Calculated properties

Cu(111) with adsorbed CH$_3$NC(CH$_3$)NCH by rev-vdW-DF2 -> minimum bond length from adsorbed-species carbon to surface copper 1.94 angstrom, minimum bond length from adsorbed-species nitrogen to surface copper 2.02 angstrom, maximum C-N bond length within the adsorbate 1.46 angstrom, C–C bond length in the adsorbate 1.50 angstrom